DFT results

[PET-OMat-S (machine-learned potential)] Hf2Mn3Ga [R-3m]: C44 = 68.81 GPa, Poisson's ratio (Hill) = 0.307, longitudinal wave velocity of the polycrystalline aggregate = 4.662 km/s, transverse wave speed c_T in a polycrystalline solid = 2.460 km/s, Debye temperature from elastic constants = 335.2 K